Simulation summary

* Fe19Si12O48 (P-1): r2SCAN+U E_f -2.27 eV/atom
* Sn9Mg2O13 (C2/m): r2SCAN E_f -1.66 eV/atom
* MnCd2Te3 (Imm2): r2SCAN E_f -0.57 eV/atom
* SnNiF4 (P-1): r2SCAN+U E_f -2.34 eV/atom
* Ho4C2As (Cmcm): r2SCAN E_f -0.88 eV/atom
* ZnNi12Fe3 (P4/mmm): r2SCAN E_f -0.13 eV/atom
* Zr9Mo4O3 (P63/mmc): r2SCAN E_f -1.18 eV/atom
* InAgTi4 (P4/mmm): r2SCAN E_f -0.12 eV/atom
* Ni2TiMg3 (Fd-3m): r2SCAN E_f -0.25 eV/atom
* TcSc2Si2 (C2/m): r2SCAN E_f -0.80 eV/atom
* SnCdCu2SeS3 (Cm): HSE06 E_f -0.53 eV/atom
* dihafnium nitride (Hf2N) (P42/mnm): r2SCAN E_f -1.35 eV/atom
* Ag2CdSiTeSe3 (Cm): r2SCAN+rVV10 E_f -0.34 eV/atom
* potassium tellurite (K2TeO3) (P-3): r2SCANh E_f -1.62 eV/atom
* ordered Mg0.5Zn0.5S (Pna21): r2SCAN+rVV10 E_f -1.30 eV/atom
* InTi2 (I4/mmm): r2SCAN E_f -0.23 eV/atom
* RuZnO4 (P2/c): r2SCAN E_f -1.12 eV/atom
* BaGeTeO6 (P-6c2): r2SCAN E_f -1.98 eV/atom
* NaPt2Se3 (P63mc): r2SCAN+rVV10 E_f -0.65 eV/atom
* NbO5As (P4/n): r2SCAN E_f -2.11 eV/atom
* GaIn2Cu3Se6 (C2): r2SCAN+rVV10 E_f -0.54 eV/atom
* BiTi2Zr (Cmcm): r2SCAN E_f -0.32 eV/atom
* Fe5SiO8 (P21/c): r2SCAN+U E_f -1.91 eV/atom
* Bi2PbS4 (Pnma): r2SCAN E_f -0.50 eV/atom